Simulation summary

According to a photodiode's simulation (drift-diffusion, with HSE06's gap and AMSET on r²SCAN's bands), ordered BaSr0.5Ca0.5InSbO6 (P1, No. 1) (wavelength: 266, thickness: 1200, diameter: 40, bias: 3, gap: HSE06, bands: semilocal) has a photodetector bandwidth of 8.07 GHz, a quantum efficiency under 266 nm illumination of 100 %, a product of 3 dB bandwidth and QE of 8.07 GHz and a saturation current density J_sat of 1395.2 A/cm².